Computed values

According to PBEsol, the (010) surface of Ge2NPO (Cc) (12.4 Å film) has an ionization potential (IP) of 5.7 eV. According to r2SCAN, a neutral Na-on-Ti antisite in O3-NaTiO2 (R-3m) (28-atom cell, from the pure elements) (remark: doubtful: it includes the strain energy of another functional's geometry) has a formation energy E_f of 0.6 eV. According to PBE, the (101) surface plane of KNi2S2 (I4/mmm) (7.3 Å film) has a mean nearest-neighbour distance of 2.393 Å, a film thickness (nucleus to nucleus) of 6.260 Å and a minimum atomic pair distance r_min of 2.123 Å. According to LDA, a neutral Mo vacancy in TaMoS2Se2 (P3m1) (24-atom cell, from the pure elements) (remark: doubtful: it includes the strain energy of another functional's geometry) has a formation energy E_f of 5.9 eV. According to PBE, B_i[0] in ScTaC2 (R-3m) (28-atom cell, from the pure elements) has a formation energy E_f of 2.2 eV. According to r2SCAN+D3(BJ), a 2D sheet of Sb2Se2Te (R3m) (3 layers) (remark: doubtful) has an ionization potential (IP) of 4.3 eV. According to PBE, the (100) surface plane of PbSn4SeTe4 (I4mm) (6.8 Å film) has a surface formation energy of 0.3 J/m2. At the PBE+D3(BJ) level, a sheet of SnSSe (P-3m1) (3 layers) (remark: doubtful) shows an ionization potential (IP) of 6.3 eV. According to PBEsol, the (100) surface plane of MnP-type PtSi (8.4 Å film) has a surface formation energy of 1.8 J/m2. According to r2SCAN, the (100) surface plane of Co3Al8 (C2/m) (8.1 Å film) (remark: doubtful: it includes the strain energy of another functional's geometry) has a surface formation energy of 1.2 J/m2. At the LAK level, GeSi3C3Sn (P3m1) shows a near-Fermi-level density of states (DOS, window half-width ≈ 0.4 eV) of 0.107 states/eV per atom. At the PBEsol level, ordered PtGe0.5Si0.5 (Pmc2_1) shows a ΔEf of -0.6 eV/atom.